Simulation summary

thermal ALD of TaSi2 on Si-terminated TaSi2(10-12) from TaF5, then Si3H8, doses: 10 Pa for 2 s then 100 Pa for 10 s, with 5 s purges; a mean-field microkinetic model on RPBE//rev-vdW-DF2 (worse than guessing on published processes) (remark: this model missed its lab check; some by-products' volatility is assumed; saturation is unsure, as dense layers rebuild the surface; no growth of TaSi2; that may be false, as this functional puts deposition too far uphill); net growth per cycle (GPC) of Si at 400 °C 0.00 atoms/nm²; net growth per cycle (GPC) of Ta at 400 °C 0.00 atoms/nm²
TiSi$_{2}$ deposition by thermal ALD on (111)-oriented, silicon-terminated C54 TiSi$_{2}$ exposed to Ti(N(CH$_{3}$)$_{2}$)4 and then SiH$_{4}$ in each cycle, doses: 10 Pa for 2 s then 100 Pa for 10 s, with 5 s purges; a mean-field microkinetic model on r2SCAN+rVV10//rev-vdW-DF2 (worse than guessing on published processes) (remark: this model missed its lab check; growth from the precursor alone may be false; the model has no sink for the precursor's carbon, so any that stays limits growth; saturation is unsure, as dense layers rebuild the surface; no growth of TiSi2, with solid SiC favoured; that may be false, as this functional puts deposition too far uphill); net growth per cycle (GPC) of Si at 100 °C 0.00 atoms/nm²; net growth per cycle (GPC) of Ti at 100 °C 0.00 atoms/nm²; net growth per cycle (GPC) of Si at 200 °C 0.00 atoms/nm²; net growth per cycle (GPC) of Ti at 200 °C 0.00 atoms/nm²
thermally activated (plasma-free) ALD of WSi$_{2}$ on tetragonal WSi$_{2}$(112) with Si termination, exposures in the order WF$_{6}$, SiH$_{4}$, H$_{2}$, doses: 10 Pa for 2 s then 100 Pa for 10 s then 100 Pa for 10 s, with 5 s purges; a mean-field microkinetic model on rev-vdW-DF2 (worse than guessing on published processes) (remark: this model missed its lab check; some by-products' volatility is assumed; saturation is unsure, as dense layers rebuild the surface; self-limited growth, off the film's composition; the amount may depend on the film's assumed reach); net growth per cycle (GPC) of Si at 300 °C 7.9 atoms/nm²; net growth per cycle (GPC) of W at 300 °C 5.9 atoms/nm²